scalar-relativistic CCSD(T) gives the Mg–Lu pair (neutral atoms, isolated) (lowest electronic state found, relative to the separate atoms) (remark: not checked against measurements) an interaction energy (1.2 Å apart) of 49.15 eV, an interaction energy (1.3 Å apart) of 33.85 eV, an interaction energy (1.4 Å apart) of 23.59 eV, an interaction energy (1.5 Å apart) of 16.79 eV, an interaction energy (1.6 Å apart) of 12.23 eV and an interaction energy (1.8 Å apart) of 6.849 eV.
RPBE gives a single Ru adatom on Co(0001) with Bi in a quarter of its top layer (remark: the added element's arrangement is assumed) a distance to the nearest Co atom (at the easiest hop's saddle) of 2.24 Å, a height above the clean surface's outermost atom (at the easiest hop's saddle) of 0.56 Å, a Bader charge (at the easiest hop's saddle) of -0.23 e and a magnitude of its Hirshfeld spin moment (at the easiest hop's saddle) of 1.49 μB.
RPBE on rescaled rev-vdW-DF2 geometries gives Br substituting for one Si atom in the top layer of the Co/Si-terminated CoSi(100) surface (Br relaxes off the site) (remark: the same calculation in rev-vdW-DF2 missed its lab check on pure metals; the clean slab may be magnetic) a substitution energy (Br taken from gaseous HBr minus ½ H2, Si returned to solid Si) of 0.52 eV.
r²SCAN predicts that an O atom (bonded to 2 In, 1 Ga and 1 Zn; 3.19 Å from the defect) at an O vacancy holding one H (charge +1; as H on metal; the missing O was bonded to 3 In and 1 Ga; nearest metals In at 2.1 Å, In at 2.2 Å, Ga at 2.3 Å, In at 2.3 Å and Ga at 3.3 Å) in glassy InGaZnO4 (remark: such values missed their lab check; a learned potential made the glass) has a quadrupole coupling C_Q of ¹⁷O of -1.61 MHz and a field-gradient asymmetry η of 0.66.
r2SCAN+rVV10 gives the reaction Si-H + H2 → Si-H + H2 of one molecule with one Si-H bond in hydrogenated amorphous silicon, with 10% H (modelled as H12Si108) (at one 1.5 Å bond picked for a low transition state, with the attacked Si bonded to 1 H and 3 Si, and the leaving H to 1 Si, before the molecule comes) (remark: a learned potential made the glass) a Bader charge of the attacked Si of 0.58 e and a Bader charge of the leaving H of -0.62 e.
optB88-vdW//rev-vdW-DF2 predicts that the reaction CH3N(C)CH2CH2N(CH)CH3* → CH3N(C)CH2CH2NCH3* + CH* on Al/Ni-terminated NiAl(110) (remark: the same calculation in rev-vdW-DF2 missed its lab check) has an activation barrier from the adsorbed reactant of 0.72 eV.
PBEsol ΔSCF on r2SCAN+rVV10 geometries predicts that a surface Al atom (bonded to 3 N, and to F of the adsorbate; 2.0 Å below the adsorbate-free surface's top heavy atom) beside reacted F2 (split into HF (with H from the slab, with no bond to the surface) and F (on Al)) on AlN(0001) with 0.75 ML NH2 and 0.25 ML NH3 together capping every top Al atom (coverage 1.00 per nm²) (remark: its lab check passed, but had no case like this; the slab has an unscreened polarization field; the slab's own field lowers the top's lines by roughly 0.55 eV against the substrate's; its calibration, in a metal, may not carry over; other products may be lower) has a core-level Al 2p3/2 binding energy (from the vacuum level of the adsorbate-free surface, calibrated to one measured line) of 77.41 eV.
HSE06-D3(BJ)//r2SCAN+rVV10 gives the reaction In (adatom) + Al (top layer) → In (top layer) + Al (adatom) (an adatom's exchange into the top layer) on clean AlN(11-20) (1.07 nm² cell) (remark: not checked against measurements) an activation barrier (from an intermediate) of 3.44 eV and a reverse barrier (from an intermediate) of 0.27 eV.
r2SCAN-D4//ωB97X-D3(BJ) gives the gas-phase dissociative ionization e⁻ + GeH2(thf) → GeH(thf) + H⁺ + 2 e⁻ (thf: tetrahydrofuran) (remark: not checked against measurements) a thermochemical threshold energy at 0 K of 16.54 eV.
r²SCAN gives oxygen vacancy with incorporated hydrogen near the interface between amorphous HfO2 and the amorphous InGa3Zn2O8 beneath it (1.0 Å into the amorphous HfO2 from interface 1) (remark: one site in one model; shallow levels aren't counted; the passivant doesn't stay bonded at the defect; includes a wider rearrangement of the stack) a stable charge across the gap of amorphous InGa3Zn2O8 of 3 e.
r2SCAN+rVV10 gives a shorted metal-ferroelectric-metal structure of Pca2_1 ZrO2(001) with Mo-terminated MoN(0001) as top and bottom electrodes (8 cation planes thick, NiAs-type MoN strained to fit the film, abrupt single-domain model, polarization counted from cubic fluorite, planes counted from the interface that the polarization points away from) (remark: not checked against measurements; the electrode is strained by up to 7.6%) a mean cation Bader charge in cation plane 7 of 2.67 e and a mean cation Bader charge in cation plane 8 of 2.30 e.
r2SCAN on HSE06 geometries gives the vacancy-lanthanum pair (VO–LaHf) in monoclinic hafnia (charge 0, spin 1/2, on the O site with 3 Hf at a mean 2.08 Å, about C1 symmetry, nucleus: La with 7 O at 2.23 to 3.13 Å, part of the defect, 3.74 Å from the atom with the most spin) (remark: hardly checked against measurements for such a metal; the isotropic part lacks core polarization) an isotropic ¹³⁹La hyperfine coupling a of 413 MHz and an axial ¹³⁹La hyperfine coupling b (A∥ = a + 2b) of 43.5 MHz.